Computed values

compound & space group & case & theory & remark & result \\
\hline
SrPtGe (001) & P2$_1$3, cubic & 13.2 Å film & MS1 & - & WF 3.24 eV \\
Y3Ru3Ga8 & C2/m & Pt substituting for Ru (4-fold site), 1 in 6 & SG4 & doubtful: it includes the strain energy of another functional's geometry & ΔE$_{sub}$ -1.40 eV \\